formula  case  theory  remark  result
zincblende Al<sub>0.75</sub>Sc<sub>0.25</sub>N with 8.33% of the cations replaced by Si and 8.33% of the anions by C  fully relaxed, single Al<sub>32</sub>Sc<sub>12</sub>Si<sub>4</sub>C<sub>4</sub>N<sub>44</sub> SQS  r²SCAN+rVV10  the same calculation in HSE06 missed its lab check  theoretical bandgap energy (counting any defect levels) 2.39 eV
HfO<sub>2</sub>/SiO<sub>2</sub> on strained Si<sub>0.75</sub>Ge<sub>0.25</sub>(001) with the in-plane lattice constant of Si  O atom (bonded to 2 Si at 1.65 to 1.66 Å with an angle of 160°; 2.7 Å from the defect's centre; 2.4 Å into the amorphous SiO2 from the Si0.75Ge0.25/SiO2 interface at the channel's upper face) at a Si dangling bond (backed by one Ge, one O and one Si) with added OH (charge 0; 0.2 Å into the amorphous SiO2 from the Si0.75Ge0.25/SiO2 interface at the channel's upper face) in a stack  PBEsol ΔSCF on HSE06 geometries  atoms' shifts narrowly missed their lab check; one small model of the interface; the alloy is an ordered stand-in  ΔE<sub>B</sub>(O 1s) relative to the same atom in the defect-free system 0.20 eV; O 1s chemical shift due to initial-state effects, relative to the same atom in the defect-free system 0.26 eV; final-state relaxation contribution to the O 1s BE shift vs. the same atom with no defect -0.06 eV